Within PBEsol, HfSn2PtS8 in C2/m (+3% biaxial strain in the (100) plane, other dimensions held) (remark: without LO-TO splitting) is found to have a highest zone-center phonon of 325 cm-1.